First-principles data

Within r2SCAN on HSE06 geometries, Li on Mg's site next to Na on Mg's site in MgO in Fm-3m (charge 0, spin 1, about C2v symmetry, nucleus: Mg with 6 O at 2.02 to 2.14 Å, 2.14 Å from the atom with the most spin, mean of 2 alike) (remark: HSE06, which gave the structure, may spread the hole too far; the isotropic part lacks core polarization) is found to have an isotropic part of the ²⁵Mg hyperfine tensor of 2.01 MHz and a ²⁵Mg axial hyperfine parameter b (A∥ = a + 2b) of -0.27 MHz.